Simulation summary

An O atom (bonded to 2 Ga and 1 Zn; to 1 In, 2 Ga and 1 Zn without the defect; 3.92 Å from the defect) at an O vacancy with one H 2.7 Å away (charge -1; as H on metal; the missing O was bonded to 2 In and 1 Zn; the metals nearest to the vacant site are Zn at 1.7 Å, In at 1.7 Å, In at 2.3 Å, Zn at 3.2 Å and In at 3.3 Å) in low-density a-InGaZnO₄ (ρ = 5.53 g/cm³) was studied in LAK on r2SCAN geometries (remark: such values missed their lab check; a learned potential made the glass; metals trap two of the electrons, and in HSE06 such forms are almost never as stable as charge +1; the sign means little, as η is near 1), where its ¹⁷O quadrupole coupling constant (C_Q) equals 2.53 MHz.
Within G0W0@ωB97X-D3(BJ)//ωB97X-D3(BJ), gaseous SiI(NMe2) (name: (dimethylamido)iodosilicon) is found to have an EB of occupied level 7 (numbered from the HOMO, degenerate levels grouped) of 14.5 eV, an EB of occupied level 8 (numbered from the HOMO, degenerate levels grouped) of 14.5 eV, an EB of occupied level 9 (numbered from the HOMO, degenerate levels grouped) of 15.9 eV, an EB of occupied level 10 (numbered from the HOMO, degenerate levels grouped) of 16.2 eV and an EB of occupied level 11 (numbered from the HOMO, degenerate levels grouped) of 17.3 eV.
Within optB88-vdW//rev-vdW-DF2, AlH3(N(CH3)3) adsorbed on Al/Ni-terminated NiAl(110) precovered with 3.0 (EtCp) per nm² (supercell area of 1.64 nm²) (remark: the same calculation in rev-vdW-DF2 missed its lab check on clean surfaces; the clean surface's cell may differ in width) is found to have a ΔΔE_ads vs. clean surface (positive = weaker binding) of 0.67 eV.
Within ωB97M-V/SMD//B3LYP-D4, the cleavage of the Zn–O bond of the Zn(OH)(H₂O)₂–OSn(OH)₃ cluster by H₃PO₄ in aqueous solution (model of In, Ga, Zn or Sn oxide, e.g. IGZO or ITO) (3 additional explicit water molecules, 1 M etchant, pathway in which the metal first binds the incoming group) (remark: this method missed its lab check; includes the metal's uptake of water; the metal may hold too few waters; forms with a further bridge, which can be much lower, were left out) is found to have a Gibbs energy change ΔG for forming the prereaction complex from the separated reactants at 25 °C of -132.5 kJ mol⁻¹, a relative free energy of the pre-cleavage intermediate carrying a new non-aqua ligand on the metal (25 °C, sum of isolated reactants set to zero) of -140.5 kJ mol⁻¹, a Gibbs energy of the Zn–O cleavage transition state (TS2) at 25 °C measured from the reactants at infinite separation of -124.0 kJ mol⁻¹ and a ΔGPC relative to isolated reactants (T = 25 °C) of -127.5 kJ mol⁻¹.
Within PBEsol ΔSCF on r2SCAN+rVV10 geometries, a C atom (in C2H4; bonded to 3 H and C) of reacted GaEt3 (split into C2H5Ga (on Ta), C2H5 (on Ta), C2H4 (on Ta) and H (on Ta)) on pristine tantalum (110) substrate (θ = 0.81 nm⁻²) (remark: its lab check passed, but had no case like this; other products may be lower) is found to have a BE(C 1s) relative to the Fermi edge with single-line experimental calibration of 285.02 eV.
An O atom (bonded to 1 Al at 2.06 Å and 3 Hf at 2.08 to 2.23 Å; bonded to the added Al; 4.4 Å into the monoclinic HfO2(010) from the electrode's outer plane) at Al on Hf's site (3.3 Å into the monoclinic HfO2(010) from the electrode's outer plane) in a stack of monoclinic HfO₂(010) sandwiched between Mo(110) electrodes with 5.6 additional O atoms/nm² was studied in PBEsol ΔSCF on r2SCAN geometries (remark: atoms' shifts narrowly missed their lab check; one small model of the interface; atoms move off their sites; the shift's zero is unsure by a few tenths of an eV), where its ΔEB(O 1s) with respect to the mean EB 3 to 5.5 Å from the metal in monoclinic HfO₂(010) without the defect equals 0.12 eV, its O 1s binding energy shift due to initial-state effects, taking as reference the mean line 3 to 5.5 Å from the metal in the defect-free monoclinic HfO₂(010) film equals -0.09 eV and its O 1s core-level shift due to final-state effects, taking as reference the mean line 3 to 5.5 Å from the metal in the defect-free monoclinic HfO₂(010) film equals 0.21 eV.
Within LC-ωPBE-D3(BJ)/SMD//B3LYP-D4, the reaction in which H₂PO₄⁻ cleaves the Ti–N bond of Ti(OH)₃-NHTi(OH)₃, a model fragment of an oxidised titanium nitride surface, in an aqueous medium (3 additional explicit water molecules, 1 M etchant, pathway in which the metal first binds the incoming group) (remark: this method missed its lab check; includes the metal's uptake of water; the metal may hold too few waters; forms with a further bridge, which can be much lower, were left out) is found to have a Gibbs energy change ΔG for forming the prereaction complex from the separated reactants at 25 °C of -36.1 kJ mol⁻¹, a free energy of the Ti–O bond-forming transition state TS1 relative to the isolated reactants at 25 °C of -24.1 kJ mol⁻¹, a relative Gibbs energy of intermediate 1 (bond intact, new group other than H2O on the metal center, 25 °C, separated reactants = 0) of -71.2 kJ mol⁻¹, a relative free energy of TS2 at 25 °C (Ti-O bond formation, separated reactants taken as zero) of -35.5 kJ mol⁻¹, a G_rel of intermediate 2 after coordination of a new non-water ligand to the metal and before bond cleavage (25 °C, reference: separated reactants) of -63.4 kJ mol⁻¹ and a Gibbs free energy of TS3 (Ti-N bond cleavage) relative to the separated reactants at 25 °C of -33.2 kJ mol⁻¹.
Within HSE06 ΔSCF, a Si atom (bonded to 1 O at 1.65 Å and 3 Si at 2.37 to 2.49 Å; 1.3 Å from the defect's centre; 0.4 Å into the Si from the Si/SiO2 interface at the channel's upper face) at an O vacancy (charge 0; 0.1 Å into the amorphous SiO2 from the Si/SiO2 interface at the channel's upper face) in a stack of HfO₂-on-SiO₂ dielectric stack on the (001) surface of silicon (remark: atoms' shifts narrowly missed their lab check; one small model of the interface; the frozen core made Si's shifts 12% too large in test molecules) is found to have a Si 2p CLS vs. the average BE inside defect-free Si of 1.19 eV.
A Ta atom (bonded to 5 F, and to Mo of the surface) of intact adsorbed TaF5 on pristine molybdenum (110) substrate (θ = 0.89 nm⁻²) was studied in r2SCAN ΔSCF on r2SCAN+rVV10 geometries (remark: its lab check passed, but had no case like this; partly dissociated, with a bond stretched by over 18%; its calibration, in a metal, may not carry over; less sure for a transition metal in a compound), where its BE(Ta 4f7/2) relative to the Fermi edge with single-line experimental calibration equals 24.85 eV.
Within optB88-vdW on rev-vdW-DF2 geometries, an ordered monolayer of the thiol C11H22S (R-SH → RS* + H*, R = undec-10-enyl, H* on a surface anion) on bare wurtzite ZnO(10-10) (3.98 molecules per nm², 2 per cell) (remark: not checked against measurements) is found to have a SAM formation energy per molecule vs the unfunctionalized surface and gas-phase precursor (negative if exothermic) of -3.04 eV.
Within HSE06 ΔSCF on r2SCAN geometries, an O atom (neighbours Zn at 1.93 Å (which has 4 O), Zn at 1.97 Å (4 O), Zn at 2.14 Å (5 O), Zn at 2.24 Å (4 O); 2.74 Å from the defect) at interstitial H (charge -1; as H on metal; nearest metals Zn at 1.6 Å, Zn at 1.7 Å, Zn at 2.3 Å, Zn at 2.5 Å and Ga at 2.9 Å) in amorphous Ga-Zn oxide (Ga:Zn = 1:2) (remark: not checked against measurements; a learned potential made the glass; usually not the lowest form at this charge; without the cell's charged background, about 0.2 eV higher per unit of positive charge) is found to have an O 1s chemical shift in binding energy, referenced to the average of all O sites in the defect-free film of -1.07 eV.
The recoil ejection of Ti from the surface of bare TiN(111), ending in Ti (one trajectory with 7.34 eV imparted along the outward normal to the topmost atom, Ti, held to the surface by 3 Ti-N bonds, 0.93 nm² surface cell at 0 K) was studied in r2SCAN molecular dynamics, where its restoring force F acting on the recoiling Ti atom at 9.78 fs equals 3.33 eV/Å, its restoring force F acting on the recoiling Ti atom at 21.21 fs equals 1.93 eV/Å, its restoring force F acting on the recoiling Ti atom at 34.05 fs equals 0.90 eV/Å, its restoring force F acting on the recoiling Ti atom at 45.49 fs equals 1.25 eV/Å, its restoring force F acting on the recoiling Ti atom at 60.27 fs equals 1.48 eV/Å and its restoring force F acting on the recoiling Ti atom at 73.88 fs equals 1.37 eV/Å.
Within PBEsol, wurtzite-type ZnO substituted with lithium on 4.17% of the cation sites and compensating oxygen vacancies on 2.08% of the oxygen sites (zero external stress, random alloy modelled by one Zn₄₆Li₂O₄₇ SQS) (remark: not checked against measurements) is found to have an a-axis length of 3.235 Å and a lattice constant c of 5.211 Å.
Within r2SCAN on r2SCAN+rVV10 geometries, a Cl atom (in ClH2Si; bonded to Si) of reacted SiH2Cl2 (split into ClFH2Si (with F from the slab, with no bond to the surface) and Cl (on Al)) on AlN(10-10), with one F on each top Al and one H on each top N (θ = 1.08 nm⁻²) (remark: other products may be lower) is found to have an initial-state Bader charge of Cl (no core hole) of -0.74 e, a Bader charge on core-ionised Cl, counting the hole's positive charge of 0.04 e and an increase in the adsorbate's Bader electron population with the core hole (an overestimate of the charge transfer) of 0.10.
Within PBEsol, randomly placed Hf atoms on W sites in W (Im-3m) (12.0 per 100 lattice sites) is found to have an RMS atomic displacement from lattice sites of 0.05 Å and a largest principal strain against the perfect crystal at equal volume, in any cell, uncertain by up to 2 points of 0.2 %.
An O atom (neighbours Ga at 1.83 Å (which has 4 O), Ga at 1.87 Å (4 O), Ga at 1.89 Å (4 O)) in indium gallium oxide (amorphous, 1 In per 5 Ga) (defect-free, melt-quenched sample 4, broadened by 1 eV, energy scale aligned to the experimental peak of ZnO) was studied in LAK with a full core hole on r2SCAN geometries (remark: not checked against measurements; a learned potential made the glass), where its X-ray absorption cross-section σ at O K-edge peak 1 of 4 equals 1.53 Mb, its σ_peak (O K-edge, 2nd of 4 peaks) equals 0.68 Mb, its maximum cross-section of the 3rd of 4 peaks in the O K-edge absorption spectrum equals 0.42 Mb and its σ_peak (O K-edge, peak 4 of 4) equals 0.42 Mb.
Within rev-vdW-DF2 with HSE06 band edges, a silver interstitial defect in orthorhombic Ta₃N₅ (using elemental reference phases for the atomic chemical potentials) (remark: a lower state may be missing; not checked against measurements) is found to have a formation energy (EF = Eg/2) of 0.90 eV and a stable charge state q at midgap EF of 1 e.
A platinum interstitial defect in cubic BP was studied in DD-RSH-CAM (remark: a lower state may be missing; spin-orbit coupling matters here, and is left out; less sure for a partly filled d or f shell; a charge may not be stable; this method missed its lab check), where its double donor level (2+/+) above Ev equals 0.15 eV and its double donor level (2+/+) below Ec equals 1.81 eV.
Within HSE06, a nickel interstitial defect in B1 PbS is found to have a shortest Ni–S separation, defect charge +2 of 2.33 Å, a shortest Ni–S separation, defect charge +1 of 2.24 Å and a shortest Ni–S separation, defect charge 0 of 2.14 Å.
Within optB86b-vdW, a bilayer of α-In2Se3-type In2Te3 (fourfold side down) midway between AbBcA BcCaB and AbBcA CaAbC stacking (stacking written from the bottom layer up, anion sites capitalized) (remark: not checked against measurements; rough, as the gap is nearly or fully closed; a layer's own planes slip at some shifts, so it may keep its form only by symmetry) is found to have a potential step (top vacuum minus bottom vacuum) of -1401.8 mV.
an isolated Fe adatom on Pd(111) was studied in r2SCAN+rVV10 (remark: this method missed its lab check on barriers; the slab's magnetism may be an artefact), where its lowest hopping diffusion barrier equals 0.141 eV.
Within HSE06 + one-dimensional multiphonon theory, a substitutional sulfur impurity at the oxygen site in ordered Hf₀.₅Zr₀.₅O₂ (Pc) (O site, 2 Hf + 1 Zr neighbours at a mean 2.11 Å, net moment 0 μB at charge +2 and 1 μB at charge +1, metastable form at charge +1) (remark: a lower electronic state was found; one charge is never the lowest (negative U); the carrier changes its orbital on the way; one vibration describes it poorly; the host also self-traps holes; such values missed their lab check badly, and real capture can be far faster) is found to have a direct non-radiative multiphonon capture cross-section for holes at 300 K, defect initially in charge state +1 of 8.4e-17 cm², a direct non-radiative multiphonon capture cross-section for holes at 150 K, defect initially in charge state +1 of 2.8e-17 cm², a direct non-radiative multiphonon capture cross-section for holes at 450 K, defect initially in charge state +1 of 1.3e-16 cm², a Cp (300 K, direct multiphonon capture, defect charge q = +1 before capture) of 6.2e-10 cm³/s and a local Arrhenius activation energy of the cross-section for capturing a hole at charge +1, near 300 K of 0.03 eV.
Within r2SCAN+rVV10 with HSE06 band edges + a hydrogenic model with r2SCAN's band mass, a substitutional iodine impurity at the tellurium site in BiSbTe₃ (P2/m) (ordered alloy, Wyckoff 2n, coordinated by 1 Sb and 2 Bi at an average distance of 3.04 Å, most favourable growth limit, chemical potentials relative to the elemental phases of -1.06 eV (I) and -0.22 eV (Te)) (remark: an unsure finite-size correction; not checked against measurements) is found to have a ΔEf(q = 0) with the Fermi energy at the VBM of 1.09 eV.
An In atom (with a share of the trapped electrons; neighbours O at 2.08, 2.08 and 2.31 Å; nearest metal In at 2.66 Å; 3.72 Å from the defect) at interstitial H (charge -1; as a hydroxyl; nearest metals In at 2.5 Å, In at 2.5 Å, In at 2.8 Å, In at 3.0 Å and In at 3.3 Å) in amorphous In-Ga oxide (In:Ga = 3:1) was studied in LAK on r2SCAN geometries (remark: such values missed their lab check, which had only other elements; a learned potential made the glass; it may ionize in a larger cell; metals trap two of the electrons, and in HSE06 such forms are almost never as stable as charge +1; includes a lasting rearrangement of the glass), where its ¹¹⁵In C_Q equals 559 MHz and its asymmetry ηQ of the quadrupole coupling tensor equals 0.54.